Computed values

tetragonal Zr2PdCu3In2 (space group P-4m2), tin replacing indium, 1 in 8 by r2SCAN meta-GGA => substitution energy E_sub 0.15 eV